a single Ta adatom at a close-packed step of Al(100) was studied in r2SCAN+rVV10 (remark: the adatom is metastable, as it's lower once it enters or rearranges the surface), where its distance to the nearest Al atom at the step's foot equals 2.53 Å and its Hirshfeld local magnetic moment magnitude at the bottom of the step equals 0.63 Bohr magnetons.